First-principles data

Compound; Symmetry; Case; Theory; Remark; Result
titanium gallium arsenide (Ti6Ga2As); P-62m; -; optB88-vdW; doubtful: it includes the strain energy of another functional's geometry; formation energy -0.53 eV/atom
Cu2HgIn2S5; P1; -; HSE06; -; "theoretical widest gap near the Fermi level 0.747 eV; theoretical gap between filled and empty levels 0.747 eV"
IrAsTe; P213; -; r2SCAN+rVV10; -; volume 19.7 Å³/atom
In6NP4As; R3; neutral V_{In} center (site 4 of 4), 24-atom cell; r²SCAN; -; "mean outward shift of the defect site's first shell of neighbours -0.244 Å; largest shift of a host atom 0.249 Å"